formula  system  theory  remark  result
substitutional N at the O site in a-InGaZnO with In:Ga:Zn = 1:4:1  at an O site originally bonded to Ga at 1.85 Å, Ga at 1.91 Å, Ga at 2.01 Å, Fermi level at the conduction band minimum, against ½N2 and ½O2  HISS  a learned potential made the glass; not checked against measurements, and a related check on crystals missed; a single hole may be bound too weakly; one site in one model  formation energy of the defect in the 0 charge state 4.47 eV
freestanding (100)-oriented HfO2 thin film 4 cation layers thick, cut from the ferroelectric orthorhombic Pca2_1 phase  polar axis c, with 2 H2O taken up on each face per 25 Å² cell  LDA on r2SCAN+rVV10 geometries  not checked against measurements  energy measured from the monoclinic (P21/c) bulk and a reservoir of free H2O at 0 K -119.1 meV per cation; ΔE_bulk of the parent phase relative to the m-phase (P21/c) 48.6 meV per cation